Calculated properties

[r2SCAN] BaHBrCl (Pm), (001) plane strained biaxially by -0.5%: d_max from Ba to its first coordination shell = 4.125 Å
[r2SCAN] BaTaNbO6 (Cm), uniaxial strain ∥ [001]: -0.75%: d_max from Ba to its first coordination shell = 2.692 Å, average transverse strain = 0.121 %
[r2SCAN] BaCaMgTe3 (Cmcm): d_max from Ba to its first coordination shell = 3.592 Å
[r2SCAN] Ba3As2P4N8O6 (P-1), uniaxial strain ∥ [001]: -1.2%: d_max from Ba to its first coordination shell = 3.120 Å, average transverse strain = 0.310 %
[r2SCAN] Ba2MgInZn2Ga4 (C222): d_max from Ba to its first coordination shell = 3.643 Å
[HSE06] Ba2Te2SeS (P1), (001) plane strained biaxially by +1.2%: d_max from Ba to its first coordination shell = 3.653 Å, strain component in the direction normal to (001) = -1.161 %
[r2SCAN] BaIrF6 (R-3m), (11-20) plane strained biaxially by +1.5% (remark: doubtful): d_max from Ba to its first coordination shell = 2.913 Å
[r2SCAN] BaVN3 (Cmcm): d_max from Ba to its first coordination shell = 3.101 Å
[r2SCAN] BaCaGa4O8 (Imm2), at 20 GPa: d_max from Ba to its first coordination shell = 2.820 Å, change in cell volume = -14.04 %
[HSE06] BaAl2SiSe6 (P1), (010) plane strained biaxially by -1.2%: d_max from Ba to its first coordination shell = 3.788 Å, strain component in the direction normal to (010) = 0.707 %
[r2SCAN] BaZnO2 (Cmcm) (remark: doubtful: two programs disagree under PBEsol): d_max from Ba to its first coordination shell = 2.786 Å
[r2SCAN] BaMg2O3 (Immm), (100) plane strained biaxially by +1.6%: d_max from Ba to its first coordination shell = 2.900 Å, strain component in the direction normal to (100) = -1.497 %
[r2SCAN] BaSi6N8O (Imm2), (001) plane strained biaxially by -2.4%: d_max from Ba to its first coordination shell = 2.800 Å, strain component in the direction normal to (001) = 1.047 %
[r2SCAN] BaSr2CaO4 (Cmmm), -0.8% biaxial strain in the (001) plane: d_max from Ba to its first coordination shell = 2.685 Å, strain component in the direction normal to (001) = 0.583 %
[r²SCAN+D3(BJ)] BaBi2O4 (C2/m), (100) plane strained biaxially by +1.2%: d_max from Ba to its first coordination shell = 2.986 Å, strain component in the direction normal to (100) = -0.631 %
[r2SCAN] BaSrAl4S4Se4 (C222), at 6 GPa: d_max from Ba to its first coordination shell = 3.173 Å, change in cell volume = -12.17 %
[r2SCAN] Tl2BaSn2Te4 (C2/m), -1.5% uniaxial strain along [010]: d_max from Ba to its first coordination shell = 3.494 Å, average transverse strain = 0.418 %
[r2SCAN] Ba2SrO3 (Immm), uniaxial strain ∥ [010]: +3%: d_max from Ba to its first coordination shell = 2.795 Å, average transverse strain = -0.704 %
[r2SCAN] BaAl2Se2Te2 (Cccm), uniaxial strain ∥ [100]: +1%: d_max from Ba to its first coordination shell = 3.571 Å, average transverse strain = -0.259 %
[PBEsol] BaCa4Te5 (C2/m), -1.5% biaxial strain in the (001) plane: d_max from Ba to its first coordination shell = 3.352 Å, strain component in the direction normal to (001) = 1.032 %
[r2SCAN] RbBa2TaO5 (Immm), (010) plane strained biaxially by +0.8%: d_max from Ba to its first coordination shell = 2.760 Å, strain component in the direction normal to (010) = -0.612 %
[r2SCAN] Ba2SrPbSe4 (P2/m), +0.75% biaxial strain in the (001) plane: d_max from Ba to its first coordination shell = 3.290 Å, strain component in the direction normal to (001) = -0.722 %
[r2SCAN] orthorhombic BaSi2, uniaxial strain ∥ [010]: -1%: d_max from Ba to its first coordination shell = 3.926 Å, average transverse strain = 0.308 %
[r2SCAN] Ba2Bi3 (Immm), (001) plane strained biaxially by -2%: d_max from Ba to its first coordination shell = 3.698 Å, strain component in the direction normal to (001) = 0.927 %